Simulation summary

- CuRhSiS4 (space group Imma), (101) surface, ending in Cu over 3 S, from the bulk band edges: hybrid DFT (HSE06) E_vac − E_VBM 6.5 eV
- CsFeBP3O11(001) slab (space group Pnma), top layer 2 O, then O, from the bulk band edges: hybrid DFT (HSE06) E_vac − E_VBM 9.0 eV
- zircon-type holmium phosphate(101) slab, top layer Ho, then 2 O, from the bulk band edges: hybrid DFT (HSE06) (remark: 4f levels left out) E_vac − E_VBM 6.4 eV
- Sr6Si2O(10-1) slab (space group P2_1/c), top layer Sr, then Sr and Sr, from the bulk band edges: hybrid DFT (HSE06) E_vac − E_VBM 2.1 eV
- In2GeS4(100) slab (space group Pnma), top layer S, then Ge, from the bulk band edges: hybrid DFT (HSE06) E_vac − E_VBM 6.1 eV
- Ca(H2PO4)2·H2O (space group P-1), (001) surface, ending in H over H and O, from the bulk band edges: hybrid DFT (HSE06) E_vac − E_VBM 8.5 eV
- K2CdPb(110) slab (space group Cmcm), top layer K, then Pb, from the bulk band edges: hybrid DFT (HSE06) E_vac − E_VBM 2.3 eV
- Ca2V3O8(31-1) slab (space group C2/m), top layer 2 O, then VO, from the bulk band edges: r2SCAN+U E_vac − E_VBM 5.1 eV
- MgTiIrAl(110) slab (space group F-43m), top layer MgTiIrAl, then MgTiIrAl, from the bulk band edges: hybrid DFT (HSE06) E_vac − E_VBM 4.2 eV
- Rb2CuBr3(013) slab (space group Pnma), top layer 2 Br, then RbBr, from the bulk band edges: hybrid DFT (HSE06) E_vac − E_VBM 5.8 eV
- Ca2CoTeO6 (space group P21/c), (001) surface, ending in 2 O over CoTe, from the bulk band edges: r2SCAN+U E_vac − E_VBM 6.1 eV
- RuSeS (space group P213), (111) surface, ending in 3 S over Se, from the bulk band edges: hybrid DFT (HSE06) E_vac − E_VBM 6.7 eV
- SiAsTe3(10-17) slab (space group R-3), top layer Te, then Te (out of SiTe), Si (out of SiTe), As, Te and Te, from the bulk band edges: hybrid DFT (HSE06) E_vac − E_VBM 5.0 eV
- CaFe3O(PO4)3(001) slab (space group P2_1/m), top layer O, then 3 O, from the bulk band edges: hybrid DFT (HSE06) E_vac − E_VBM 9.3 eV
- Sr2Ge3O8(100) slab (space group C2/m), top layer Sr, then O, from the bulk band edges: hybrid DFT (HSE06) E_vac − E_VBM 3.4 eV
- BeZnSi2As4(110) slab (space group I-4), top layer ZnSiAs2, then BeSiAs2, from the bulk band edges: hybrid DFT (HSE06) E_vac − E_VBM 5.5 eV
- Ba2MgB2S6(20-1) slab (space group C2/m), top layer S, then B, from the bulk band edges: DFT (r2SCAN) E_vac − E_VBM 6.4 eV
- BaAl4S7(100) slab (space group Pmn2_1), top layer half a plane of BaS, then AlS2, from the bulk band edges: DFT (r2SCAN) E_vac − E_VBM 5.7 eV
- enargite (Cu3AsS4), (110) slab, top layer CuS, then CuS and CuS, from the bulk band edges: DFT (r2SCAN) E_vac − E_VBM 4.9 eV
- Ba3MnSn2O9(10-10) slab (space group P-3m1), top layer half a plane of O, then BaSnO, 2 O and BaSnO, from the bulk band edges: r2SCAN+U E_vac − E_VBM 6.5 eV
- KLYF(010) slab (space group P2_1/c), top layer F, then K, F, F and F, from the bulk band edges: hybrid DFT (HSE06) E_vac − E_VBM 9.4 eV
- In3GaP4(210) slab (space group P-43m), top layer half a plane of InGa, then P, from the bulk band edges: hybrid DFT (HSE06) E_vac − E_VBM 5.4 eV
- HfTi2Ni4Sb4(001) slab (space group I-42m), top layer half a plane of Ni, then Sb, from the bulk band edges: hybrid DFT (HSE06) E_vac − E_VBM 4.5 eV
- Ba3Sc(CO3)F7(221) slab (space group Cmcm), top layer F, then O, from the bulk band edges: hybrid DFT (HSE06) E_vac − E_VBM 7.8 eV